monoclinic Au₃NbSeS₂Te (Cm); HSE; density: 7.130 g/cm³; mean distance to the nearest neighbour: 2.458 Å; lattice constant a: 8.317 Å; lattice constant b: 8.828 Å; lattice constant c: 6.060 Å; β of the conventional cell: 92.20 °
tetragonal MgAl₂SnAs₄ (magnesium aluminum tin arsenide) (I4̄2m); TM; hole mass (harmonic mean over directions): 0.243 m_e